Calculated properties

Q: What does DFT-r2SCAN give for a vacancy of As next to interstitial H in CuAu-I ordered InGaAs2 (space group P-4m2) (In and Ga in alternate (001) planes (the real alloy is mostly random), charge 0, Cs symmetry) (remark: the structure may be metastable in r2SCAN)?
A: The H-Ga bond distance at the defect in the 64-site cell with one k-point is 1.573 Å and the net μ_spin is 0 μB.

Task: estimate the RPBE at r²SCAN's lattice result for the vacancy–H complex (V_O–H_i) in monoclinic Ga2O3 (q = +1, 3-coordinate O site, point group Cs) (remark: the H fills the vacancy).
Answer: d(H–Ga) at the defect 1.632 Å

Q: What does DFT-r2SCAN give for interstitial H (H_i) in AsGa (-1 charge state, C_3v configuration)?
A: The H-Ga bond distance at the defect in the 64-site cell with one k-point is 1.653 Å and the net μ_spin is 0 μB.